[optB88-vdW on rev-vdW-DF2 geometries] bare monoclinic WO3(001), ordered monolayer of the carboxylic acid C5H10O2 (R-COOH → RCOO* + H*, R = butyl, H* on a surface anion) (remark: not checked against measurements; a small difference, which magnifies errors; at one density or more, protons moved, so the layer isn't quite the equation's product): reaction energy ΔE_r per molecule inserted into the monolayer (from 1.84 to 3.69 molecules/nm², negative if downhill) = -1.7 eV
[BEEF-vdW on rev-vdW-DF2 geometries] bare monoclinic ZrO2(-111), ordered monolayer of the thiol C2H6S (R-SH → RS* + H*, R = ethyl, H* on a surface anion) (remark: not checked against measurements; a small difference, which magnifies errors; at one density or more, protons moved, so the layer isn't quite the equation's product): reaction energy ΔE_r per molecule inserted into the monolayer (from 2.25 to 4.51 molecules/nm², negative if downhill) = -0.6 eV
[rev-vdW-DF2//r²SCAN+rVV10] bare W(110), inhibitor layer of benzaldehyde (bound by benzaldehyde → C7H5O* + ½ H2), 1.48 nm² cell (remark: r2SCAN+rVV10 missed its lab check on layers' densities and losses): differential reaction energy per molecule between coverages of 0 and 0.7 nm⁻² = -3.63 eV, differential reaction energy per molecule between coverages of 0.7 and 1.3 nm⁻² = -3.76 eV, differential reaction energy per molecule between coverages of 1.3 and 2 nm⁻² = -3.12 eV, differential reaction energy per molecule between coverages of 2 and 2.7 nm⁻² = -1.25 eV
[HSE06-D3(BJ)//r²SCAN+rVV10] amorphous HfO2 film surface with an areal OH density of 6.7/nm², inhibitor layer of acetylacetone (enol) (bound by Hacac + OH* → C5H7O2* + H2O), supercell area of 1.19 nm² (remark: r2SCAN+rVV10 missed its lab check on layers' densities and losses; one patch of a glass that a learned potential made): differential reaction energy per molecule between coverages of 0 and 0.8 nm⁻² = -0.68 eV, differential reaction energy per molecule between coverages of 0.8 and 1.7 nm⁻² = -0.64 eV, differential reaction energy per molecule between coverages of 1.7 and 2.5 nm⁻² = -0.72 eV, differential reaction energy per molecule between coverages of 2.5 and 3.3 nm⁻² = -0.35 eV, differential reaction energy per molecule between coverages of 3.3 and 4.2 nm⁻² = 0.62 eV